Calculated properties

crystal & space group & functional & result \\
\hline
NiAgSrF6 & P21/c & r²SCAN+U & highest phonon frequency 504 cm-1; highest longitudinal phonon frequency at gamma 504 cm-1; mean phonon frequency 233 cm-1; Debye temperature of the mean phonon frequency 447 K; widest phonon gap 0 cm-1; zero point energy 43.3 meV/atom \\
Sc2V4O9 & P2/c & r²SCAN+U & rms displacement at 298 K (Sc, a) 0.063 Å; rms displacement at 298 K (Sc, b) 0.065 Å; rms displacement at 298 K (Sc, c) 0.065 Å; rms displacement at 298 K (V, a) 0.060 Å; rms displacement at 298 K (V, b) 0.059 Å; rms displacement at 298 K (V, c) 0.061 Å \\